DFT results

formula	symmetry	system	method	remark	result
NaCl-type thorium mononitride	-	-	DFT (PBEsol)	-	D(E) averaged from about 0.2 eV below to about 0.2 eV above EF 0.472 states/eV per atom; average electron speed at the Fermi level 7.289 10⁵ m/s; G_Hill 91.67 GPa; Hill-averaged Young's modulus 237.4 GPa; elastic constant C11 364.7 GPa; elastic constant C12 106.8 GPa
MoTi2Ge2Si4	C222	-	r2SCAN-L	-	D(E) averaged from about 0.2 eV below to about 0.2 eV above EF 0.305 states/eV per atom
TaRuCoCu	Pmmm	-	DFT-LDA	-	D(E) averaged from about 0.2 eV below to about 0.2 eV above EF 0.959 states/eV per atom; average electron speed at the Fermi level 2.316 10⁵ m/s; degree of spin polarisation around EF -31.60 %; highest spin moment of any atom 0.339 μB
Pt3Te2	R32	+0.75% biaxial strain in the (11-20) plane	mBEEF	-	D(E) averaged from about 0.2 eV below to about 0.2 eV above EF 0.319 states/eV per atom
CuAuSn	I4/mmm	+1% biaxial strain in the (001) plane	HSE06 hybrid DFT	-	D(E) averaged from about 0.2 eV below to about 0.2 eV above EF 0.250 states/eV per atom; strain energy 1.790 meV/atom; mean in-plane normal stress in the tension-positive convention 1.549 GPa
ZnNi2Co	P4/mmm	-	AM05	-	D(E) averaged from about 0.2 eV below to about 0.2 eV above EF 1.410 states/eV per atom; average electron speed at the Fermi level 1.890 10⁵ m/s; degree of spin polarisation around EF -74.55 %; highest spin moment of any atom 1.435 μB
AuPt4Zr5	P4/mmm	-	HLE17	-	D(E) averaged from about 0.2 eV below to about 0.2 eV above EF 0.976 states/eV per atom
Zn2LaGeC	Cmcm	-	vdW-DF-cx	-	D(E) averaged from about 0.2 eV below to about 0.2 eV above EF 0.415 states/eV per atom
Ti2CuAl2	R3m	-	DFT (PBEsol)	-	D(E) averaged from about 0.2 eV below to about 0.2 eV above EF 0.799 states/eV per atom
Ru5Au	P4/mmm	on the lattice of Pt5Au	vdW-DF-cx	-	D(E) averaged from about 0.2 eV below to about 0.2 eV above EF 1.251 states/eV per atom
Ca2Au4GaGe3	P-4m2	-	WC	doubtful: the average over energy may be far from the value at the Fermi level itself, and can even change the other way	D(E) averaged from about 0.2 eV below to about 0.2 eV above EF 0.415 states/eV per atom
CsDySe2	R-3m	-	DFT (PBEsol)	doubtful	D(E) averaged from about 0.2 eV below to about 0.2 eV above EF 1.508 states/eV per atom
cubic perovskite NbSrO3	Pm-3m	+0.8% biaxial strain in the (111) plane	DFT-LDA	-	D(E) averaged from about 0.2 eV below to about 0.2 eV above EF 0.240 states/eV per atom
bcc gallium	Im-3m	-	r2SCAN-L	-	D(E) averaged from about 0.2 eV below to about 0.2 eV above EF 0.410 states/eV per atom; average electron speed at the Fermi level 15.82 10⁵ m/s; energy difference ΔE with respect to the Pa-3 phase 7.44 meV/atom
NiFe3Si4	R3	at 5 GPa	DFT (PBEsol)	-	D(E) averaged from about 0.2 eV below to about 0.2 eV above EF 0.502 states/eV per atom; degree of spin polarisation around EF -52.56 %; highest spin moment of any atom 0.638 μB; magnetocrystalline anisotropy energy (positive for an easy axis) -0.015 meV/atom; Ku -0.222 MJ/m³; μ_orb of the most magnetic element 0.015 μB
AcAgSO6	P312	-	rMS-RPBEl	-	D(E) averaged from about 0.2 eV below to about 0.2 eV above EF 0.871 states/eV per atom
Pd2Ir	I4/mmm	at 12 GPa	revTPSS	-	D(E) averaged from about 0.2 eV below to about 0.2 eV above EF 1.634 states/eV per atom; average electron speed at the Fermi level 3.472 10⁵ m/s
SnZn8	I4/mmm	-	MS1	-	D(E) averaged from about 0.2 eV below to about 0.2 eV above EF 0.279 states/eV per atom
PtNi2Zr5	P-4m2	-	GAM	-	D(E) averaged from about 0.2 eV below to about 0.2 eV above EF 1.006 states/eV per atom
ordered InGaS0.5Se2.5	P-3m1	-	DFT-LDA	doubtful: the average over energy may be far from the value at the Fermi level itself, and can even change the other way	D(E) averaged from about 0.2 eV below to about 0.2 eV above EF 0.391 states/eV per atom
BeCuSe2	I-42d	-	EV93	-	D(E) averaged from about 0.2 eV below to about 0.2 eV above EF 0.701 states/eV per atom
Mn2CaO3	Cmmm	-	r2SCAN+rVV10	-	D(E) averaged from about 0.2 eV below to about 0.2 eV above EF 0.252 states/eV per atom; degree of spin polarisation around EF 13.68 %; highest spin moment of any atom 3.376 μB
Pd8Mn	I4/mmm	-1% biaxial strain in the (110) plane	r2SCAN meta-GGA	-	D(E) averaged from about 0.2 eV below to about 0.2 eV above EF 0.867 states/eV per atom; degree of spin polarisation around EF -28.61 %; highest spin moment of any atom 4.250 μB; strain energy 1.690 meV/atom; mean in-plane normal stress in the tension-positive convention -1.761 GPa
Mg2Ni2Si3	C2/m	at 4 GPa	GAM	-	D(E) averaged from about 0.2 eV below to about 0.2 eV above EF 0.275 states/eV per atom